First-principles data

HgZn3S4 in Pmn21; HSE06; theoretical largest spacing between adjacent energy levels near the Fermi level 2.435 eV; theoretical E_LUMO − E_HOMO 2.435 eV
PdCuZn2 in P4/mmm; N12-SX; density of states N(E) averaged over approximately EF ± 0.4 eV 0.266 states/eV per atom
(110) tetragonal Sn2Pb3S3Se2 surface in I4mm, tetragonal, t_film = 5.9 Å; HSE06; surface energy per unit area 0.04 J/m2
FrRbK2Br3Cl in Pm; r²SCAN; electron effective mass 0.39 m_0